{"formula": "In9Pd2Ba", "sg": "P6/mmm, No. 191", "xc": "r2SCAN", "enthalpy of formation [eV/atom]": -0.39}
{"formula": "IrWB4", "sg": "P-6m2, No. 187", "xc": "r2SCAN", "average Bader volume per W atom [Å3]": 12.6, "average Bader volume per Ir atom [Å3]": 14.9, "average Bader volume per B atom [Å3]": 7.2}
{"formula": "CuNdSb2", "sg": "P4/nmm, No. 129", "xc": "r2SCAN", "shear modulus G [GPa]": 32.0, "Young's modulus [GPa]": 83.8, "Poisson's ratio σ": 0.31, "ρ [g/cm^3]": 7.78, "B [GPa]": 72.6, "A_U": 0.64}
{"formula": "CdIrF6", "sg": "R-3", "case": "193Ir Mössbauer spectrum", "xc": "r2SCAN", "δ(Ir) relative to metallic Ir [mm/s]": -1.77}